Simulation summary

At the r2SCAN+rVV10 level, SrAsS₃ (P2₁/c) shows a ratio of bulk to shear moduli (K/G) of 1.98, a compressional wave velocity of 4.01 km/s, a v_t of 2.21 km/s, an average acoustic velocity of 2.46 km/s, a Debye temperature (Θ_D) of 251 K and a minimum lattice thermal conductivity of 0.55 W m-1 K-1.
At the r2SCAN+SOC level, CaPaAsO₂ (I4mm) shows a spin splitting ΔE_VB of 100 meV, a valence-band spin-splitting constant of 1.3 eV Å, a conduction-electron spin splitting of 190 meV and a spin-splitting coefficient α for conduction electrons of 1.7 eV Å.
At the HSE level, AgCdAlTe3 (Cm) shows a calculated lowest direct bandgap of 1.34 eV, a calculated fundamental gap including spin–orbit effects of 1.21 eV and a calculated SOC-corrected minimum direct gap of 1.21 eV.
According to r²SCAN, Ta4ZnGeC2 (P-6m2) has a G of 96.5 GPa, an elastic modulus of 250 GPa, a Poisson's ratio σ of 0.29, a crystal density of 13 g/cm^3, a modulus of hydrostatic compression of 201 GPa and an elastic anisotropy (universal index) of 0.82.
According to r2SCAN+rVV10, Na₃LiNp₂Te₆ (C2/m) has an average net Bader charge per Na atom of 0.85 e, an average net Bader charge per Li atom of 0.91 e, an average net Bader charge per Np atom of 1.68 e and an average net Bader charge per Te atom of -1.14 e.
According to r2SCAN+rVV10, LaIn₂Bi₃ (Cmmm) has a plasma frequency of 3.19 eV, a r.m.s. Fermi speed of 5.49 ×10⁵ m/s, a bulk resistivity × electron mean free path of 28.8 ×10⁻¹⁶ Ω m², a minimum plasma frequency of 2.69 eV, a ħω_p (max) of 3.53 eV and a ρλ product along the best axis of 23.8 ×10⁻¹⁶ Ω m².
According to r²SCAN, caesium hexafluorohafnate (P-3m1) has an electron density-of-states effective mass of 0.83 m_e, an effective conduction band density of states (300 K) of 1.9e+19 cm⁻³, a ΔE to next CB of 0.13 eV, an effective mass of a hole (m*_h) of 23 m_e, a valence-band density-of-states effective mass of 28 m_e and a hole effective density of states (Nv) at 300 K of 3.7e+21 cm⁻³.
At the r²SCAN level, Ba2CdPoO6 (Fm-3m) shows an average net Bader charge per Ba atom of 1.62 e, an average net Bader charge per Cd atom of 1.40 e, an average net Bader charge per Po atom of 2.97 e and an average net Bader charge per O atom of -1.27 e.
According to r2SCAN+rVV10, K2P2S6 (Immm) has an electron effective mass along [001] of 0.53 m_e, an electron effective mass along a of 0.61 m_e and an electron effective mass along b of 2.3 m_e.
According to r²SCAN, Ni₅RhZn₄ (P4/mmm) has a nickel 3d occupation number per atom of 9.0, an occupied Ni 3d band centre relative to E_F of -1.85 eV, a rhodium 4d occupation number per atom of 8.3, an occupied Rh 4d band centre relative to E_F of -3.13 eV, a zinc 3d occupation number per atom of 10 and an occupied Zn 3d band centre relative to E_F of -7.46 eV.
At the r²SCAN level, Cs₃Bi(AsO₄)₂ (P-3m1) shows an effective mass of electrons of 0.47 m_e.
According to r2SCAN+U+rVV10, CaInVCl₆ (P312) has a hole effective density of states (Nv) at 300 K of 4.6e+19 cm⁻³, a spacing between the uppermost valence band and the next one of like spin of 0.72 eV and a splitting between the highest spin-up and highest spin-down valence states of 0.00 eV.
According to r²SCAN, ordered TaGa₁.₅Al₀.₅ (C2/m) has a PDOS(E_F) of tantalum 5d orbitals per eV per atom of Ta of 0.47, a PDOS(E_F) of gallium 4s orbitals per eV per atom of Ga of 0.029, a PDOS(E_F) of gallium 4p orbitals per eV per atom of Ga of 0.17 and a PDOS(E_F) of aluminum 3p orbitals per eV per atom of Al of 0.10.
At the r2SCAN+rVV10 shifted to the HSE06 gap level, C₁₄H₁₂CdN₄O₅S₂ (C2/c) shows a direct absorption edge (α = 1 μm⁻¹) of 3.35 eV, a calculated absorption onset relative to the band gap of 0.03 eV, a direct absorption edge (α = 10 μm⁻¹) of 4.78 eV, an α_dir(589 nm) of 0.00 per μm and an ideal PCE at 0.5 μm absorber thickness (direct transitions only) of 1.7 %.
According to r2SCAN+rVV10, Rb₂NaPaTe₄ (P2/m) has a ⟨V_Bader⟩(Rb) of 30.3 Å³, a ⟨V_Bader⟩(Na) of 10.2 Å³, a ⟨V_Bader⟩(Pa) of 22.7 Å³ and a ⟨V_Bader⟩(Te) of 52.2 Å³.
According to r2SCAN+rVV10 shifted to the HSE06 gap, C14H11O4Rb (C2/c) has a refractive index extrapolated to infinite wavelength of 1.75, an ε_inf of 3.07, a refractive index n (λ = 589 nm) of 1.80, a long-wavelength Δn of 0.335, a 589 nm birefringence of 0.376 and a reciprocal dispersive power of 23.